Calculated properties

* Mo₂TiTa (C2/m), on the lattice of TaWMo2: r²SCAN D(E) averaged from about 0.2 eV below to about 0.2 eV above EF 1.128 states/eV per atom, average electron speed at the Fermi level 4.536 10⁵ m/s, direction-averaged Drude plasma frequency 7.060 eV, direction-averaged ρλ 5.678 10⁻¹⁶ Ω m²
* Pt₅Rh (C2/m), +2.4% uniaxial strain along [100]: r²SCAN D(E) averaged from about 0.2 eV below to about 0.2 eV above EF 1.802 states/eV per atom, energy relative to the unstrained structure 4.791 meV atom⁻¹, uniaxial stress (tension positive) 4.164 GPa
* ordered ScAl₀.₅Ga₀.₅ (P4/mmm): SG4 D(E) averaged from about 0.2 eV below to about 0.2 eV above EF 0.420 states/eV per atom, average electron speed at the Fermi level 3.964 10⁵ m/s, isotropic shear modulus μ (Hill approximation) 39.24 GPa, VRH-averaged elastic modulus E 101.4 GPa, c11 169.8 GPa, c12 0.19 GPa
* ordered Ga₀.₅Al₀.₅O (R3̄m), +2.4% uniaxial strain along [1-100], other dimensions held: AM05 D(E) averaged from about 0.2 eV below to about 0.2 eV above EF 0.032 states/eV per atom, energy relative to the unstrained structure 5.512 meV atom⁻¹, uniaxial stress (tension positive) 7.204 GPa
* Mo₃TaC₂N₂ (P3m1): r²SCAN D(E) averaged from about 0.2 eV below to about 0.2 eV above EF 0.300 states/eV per atom
* GaHf₂N (R3m), at 2.5 GPa: LDA D(E) averaged from about 0.2 eV below to about 0.2 eV above EF 0.346 states/eV per atom, average electron speed at the Fermi level 5.057 10⁵ m/s
* Cu₂W (P6/mmm), on the lattice of TiCu2: PBEsol D(E) averaged from about 0.2 eV below to about 0.2 eV above EF 0.883 states/eV per atom, Drude plasma frequency for light polarized in the basal plane 4.142 eV, direction-averaged ρλ 8.636 10⁻¹⁶ Ω m², ρ0λ within the basal plane 10.10 10⁻¹⁶ Ω m², c-axis resistivity scaling figure of merit (ρ0λ) 6.696 10⁻¹⁶ Ω m²
* Ni₂Ge (P6₃/mmc), +1% biaxial strain in the (11-20) plane, other dimensions held: LDA D(E) averaged from about 0.2 eV below to about 0.2 eV above EF 0.626 states/eV per atom
* Pd₂Ta₃ (I4/mmm), on the lattice of V3Pd2: r²SCAN D(E) averaged from about 0.2 eV below to about 0.2 eV above EF 0.565 states/eV per atom, direction-averaged Drude plasma frequency 6.046 eV, Drude plasma frequency for light polarized in the basal plane 6.805 eV, Drude plasma frequency for light polarized along c 4.131 eV, direction-averaged ρλ 8.783 10⁻¹⁶ Ω m², ρ0λ within the basal plane 6.817 10⁻¹⁶ Ω m²
* Pd4GeSi (P4/mmm): AM05 (remark: doubtful) D(E) averaged from about 0.2 eV below to about 0.2 eV above EF 0.365 states/eV per atom
* Co2HfSi2 (I4/mmm), +1% biaxial strain in the (110) plane: WC D(E) averaged from about 0.2 eV below to about 0.2 eV above EF 0.501 states/eV per atom
* TiZrZn2 (Fm-3m), on the lattice of HfZrZn2: PBEsol D(E) averaged from about 0.2 eV below to about 0.2 eV above EF 0.406 states/eV per atom, direction-averaged Drude plasma frequency 1.559 eV, direction-averaged ρλ 64.79 10⁻¹⁶ Ω m²
* 1T-NbTe₂, +2.25% uniaxial strain along [11-20], other dimensions held: optB86b-vdW D(E) averaged from about 0.2 eV below to about 0.2 eV above EF 0.697 states/eV per atom, average electron speed at the Fermi level 4.180 10⁵ m/s, energy relative to the unstrained structure 4.133 meV atom⁻¹, uniaxial stress (tension positive) 2.313 GPa
* MgBaSi (P4/nmm): r²SCAN D(E) averaged from about 0.2 eV below to about 0.2 eV above EF 0.091 states/eV per atom
* NiAgSb₂ (P3̄m1): vdW-DF-C09 D(E) averaged from about 0.2 eV below to about 0.2 eV above EF 0.364 states/eV per atom, average electron speed at the Fermi level 7.332 10⁵ m/s
* ZrTe (P-6m2): r²SCAN D(E) averaged from about 0.2 eV below to about 0.2 eV above EF 0.144 states/eV per atom
* B2 PtAl (Pm3̄m): optB88-vdW D(E) averaged from about 0.2 eV below to about 0.2 eV above EF 0.342 states/eV per atom
* Mg2La3In (P4/mmm): r²SCAN (remark: doubtful: the average over energy may be far from the value at the Fermi level itself, and can even change the other way) D(E) averaged from about 0.2 eV below to about 0.2 eV above EF 1.154 states/eV per atom
* TiPd2 (I4/mmm): HSE06 D(E) averaged from about 0.2 eV below to about 0.2 eV above EF 0.465 states/eV per atom, average electron speed at the Fermi level 3.897 10⁵ m/s
* GaCu₃Ti₂ (P4/mmm): r²SCAN (remark: doubtful) D(E) averaged from about 0.2 eV below to about 0.2 eV above EF 0.473 states/eV per atom
* PtAu (P6̄m2): rev-vdW-DF2 D(E) averaged from about 0.2 eV below to about 0.2 eV above EF 1.397 states/eV per atom, average electron speed at the Fermi level 2.798 10⁵ m/s
* NbZrAs (P4/nmm): PBEsol D(E) averaged from about 0.2 eV below to about 0.2 eV above EF 0.599 states/eV per atom, direction-averaged Drude plasma frequency 4.225 eV, Drude plasma frequency for light polarized in the basal plane 4.617 eV, Drude plasma frequency for light polarized along c 3.303 eV, direction-averaged ρλ 13.55 10⁻¹⁶ Ω m², ρ0λ within the basal plane 12.10 10⁻¹⁶ Ω m²
* Sn₂S₃ (P3̄m1): r2SCAN+rVV10 D(E) averaged from about 0.2 eV below to about 0.2 eV above EF 0.264 states/eV per atom
* LaZr2Ir2 (I4/mmm), at 1 GPa: r²SCAN D(E) averaged from about 0.2 eV below to about 0.2 eV above EF 0.702 states/eV per atom
* Ru7Rh (Fm-3m): r²SCAN D(E) averaged from about 0.2 eV below to about 0.2 eV above EF 0.978 states/eV per atom
* Pt₂NbZn (P4/mmm): PBEsol D(E) averaged from about 0.2 eV below to about 0.2 eV above EF 0.371 states/eV per atom
* Cu₂AgAu (P4/mmm): LDA (remark: doubtful: it relaxed to a cell whose proportions differ from the given one's by over 8%) D(E) averaged from about 0.2 eV below to about 0.2 eV above EF 0.249 states/eV per atom, average electron speed at the Fermi level 10.72 10⁵ m/s
* Nb₃V₂N₅ (P6̄m2), on the lattice of Ta2Nb3N5: mBEEF D(E) averaged from about 0.2 eV below to about 0.2 eV above EF 0.130 states/eV per atom
* Al₃MgCa₂ (R3̄m): PBEsol D(E) averaged from about 0.2 eV below to about 0.2 eV above EF 0.555 states/eV per atom, isotropic shear modulus μ (Hill approximation) 37.00 GPa, VRH-averaged elastic modulus E 89.13 GPa, c11 99.16 GPa, c12 30.26 GPa, c13 20.54 GPa
* hexagonal FeInO₃ (P6₃/mmc), at 6 GPa: WC (remark: not the ground state) D(E) averaged from about 0.2 eV below to about 0.2 eV above EF 0.526 states/eV per atom, DOS spin polarization near EF 38.94 %, maximum atom-resolved spin moment 3.766 μB
* LuGeS (P4/nmm): PBEsol D(E) averaged from about 0.2 eV below to about 0.2 eV above EF 0.302 states/eV per atom, isotropic shear modulus μ (Hill approximation) 61.19 GPa, VRH-averaged elastic modulus E 150.2 GPa, c11 194.9 GPa, c12 60.12 GPa, c13 37.31 GPa
* AlNiPdZr (F4̄3m): LDA D(E) averaged from about 0.2 eV below to about 0.2 eV above EF 0.747 states/eV per atom, average electron speed at the Fermi level 3.695 10⁵ m/s